First-principles data

G0W0 from r2SCAN + r2SCAN relaxation energies predicts that Pd at an interstitial site (Pd$_{i}$) in CuAu-ordered AlGaAs$_{2}$ (an ordered alloy) (remark: a lower state may be missing; less sure for a partly filled d or f shell; not converged with the cell's size; not checked against measurements) has a transition level above valence band (+1/0) of 0.10 eV.
DD-RSH-CAM predicts that interstitial Ta in Zn4SeS3 (space group P-43m) (an ordered alloy) (remark: a lower state may be missing; spin-orbit coupling matters here, and is left out; less sure for a partly filled d or f shell; a charge may not be stable; an unsure finite-size correction; this method missed its lab check) has a transition level above valence band (+5/+4) of 0.01 eV and a transition level below conduction band (+5/+4) of 3.70 eV.